SrMgAg2Au4 in R-3m / DFT-r2SCAN / electron occupation of the 4d subshell per silver atom: 9.9 / silver 4d band centre (filled states only, Fermi level at zero): -4.66 eV / electron occupation of the 5d subshell per gold atom: 9.8 / gold 5d band centre (filled states only, Fermi level at zero): -4.47 eV
Sc9Ga3O2 in P-3m1 / DFT-r2SCAN / μ_0M_s: 0.17 T / spin polarization at EF: 14 %